Within HSE06 on r²SCAN geometries, the metal atom (of those within 4 Å) whose 1s level changes most at an O vacancy (charge +2) in amorphous In-Ga oxide (In:Ga = 2:1) (remark: such values missed their lab check, which had only other elements; a learned potential made the glass; some sites include a lasting rearrangement of the glass) is found to have a mean abs(C_Q) of ¹¹⁵In bonded to 6 O (5 sites) of 201 MHz.

An O atom (bonded to 3 In at 2.03 to 2.17 Å) in amorphous In2O3 (defect-free, melt-quenched sample 7) was studied in DFT-r2SCAN (remark: such values missed their lab check; a learned potential made the glass; the sign means little, as η is near 1), where its ¹⁷O quadrupole coupling C_Q (eQV_zz/h) equals -3.28 MHz and its electric-field-gradient (EFG) asymmetry η equals 0.95.

ClF3 adsorbate on a bare hexagonal La2O3(0001) slab (molecular adsorption, coverage 0.83 nm⁻²) was studied in HSE06-D3//r²SCAN+rVV10 (remark: not checked against measurements; at best metastable, as a reacted form is lower in r2SCAN+rVV10), where its adsorbate binding energy E_b (more negative = stronger binding) equals -1.75 eV.

F/Au(100) with 0.7 F atoms nm⁻² adsorbed on the originally clean surface (1.34 nm² supercell) was studied in r²SCAN+rVV10 (remark: this method missed its lab check on level shifts), where its work function equals 5.41 eV and its change in work function from the unmodified surface equals 0.29 eV.

Within RPBE on rescaled PBEsol geometries, the Br adatom on the (111) surface of Cu (space group Fm-3m) (unreconstructed vicinal (332), close-packed B-type steps (triangular microfacet), terrace width 11.7 Å, one Br per 7.6 Å of step length, Br at a step site bound to 2 step-edge Cu) (remark: not checked against measurements) is found to have a relative energy ΔE with respect to the most favorable terrace site of -0.30 eV.

The recoil ejection of F from the surface of initially bare Si(100), with buckled dimers (p(2×2)), then modified (added HF: 6.8 per nm²) (kick along the outward normal to the F atom, which has 1 F-Si bond to the surface and is outermost, 1.18 nm² cell at 0 K, one trajectory after a recoil of 7.334 eV, the departing fragment being the kicked atoms with any ligands that hung on them, less any that have broken away) was studied in r²SCAN molecular dynamics, where its decelerating force on the departing fragment at 6.5 fs equals 4.47 eV/Å, its decelerating force on the departing fragment at 14.32 fs equals 3.84 eV/Å, its decelerating force on the departing fragment at 23.31 fs equals 3.20 eV/Å and its decelerating force on the departing fragment at 39.81 fs equals 2.70 eV/Å.

A vanadium-on-Hf substitution in monoclinic HfO2 (space group P2_1/c) (charge -1, spin 1, about C1 symmetry, nucleus: O with 1 V at 2.02 Å and 2 Hf at 2.02 to 2.10 Å, 2.02 Å from the atom with the most spin) was studied in DFT-HSE06, where its a_iso(¹⁷O) equals 1.19 MHz, its anisotropic ¹⁷O hyperfine coupling constant b (A∥ = a + 2b) equals -1.17 MHz, its eQV_zz/h at the ¹⁷O nucleus equals -1.40 MHz, its EFG asymmetry (V_xx − V_yy)/V_zz equals 0.85, its ∫(ρ↑ − ρ↓) dV over the atom's Voronoi cell equals 0.014 electrons and its p-orbital spin population in the atom's PAW sphere equals -0.003 electrons.

A Ga atom (bonded to 4 O; 2.82 Å from the defect) at interstitial H (charge -1; as H on metal; nearest metals Ga at 1.5 Å, Zn at 2.1 Å, Ga at 2.5 Å, Ga at 2.8 Å and Ga at 2.9 Å) in amorphous ternary oxide containing gallium and zinc in a mole ratio of 5 to 1 was studied in LAK on r²SCAN geometries (remark: such values missed their lab check; a learned potential made the glass; usually not the lowest form at this charge; the sign means little, as η is near 1), where its ⁷¹Ga NMR quadrupolar coupling parameter C_Q equals 12.3 MHz.